[HSE06-D3(BJ)//r2SCAN+rVV10 with a ωB97M-V cluster correction] amorphous SiO₂ surface bearing 4.1 Si-CH₃ groups per square nanometer, etch step (*O)3Si(CH3) + HF(g) + HF(g) → (*O)3SiF + CH4(g) + HF(g) (HF replacing CH3, with a second HF as the proton's relay), scission of the 1.85 Å bond at the Si with starting bonds Si-O 1.62, 1.64, 1.67 Å and Si-C 1.85 Å, in-plane cell area 1.45 nm² (remark: not checked against measurements; one patch of a glass that a learned potential made; one site of one small amorphous model): co-adsorption energy of both molecules before reaction (negative if bound) = -0.83 eV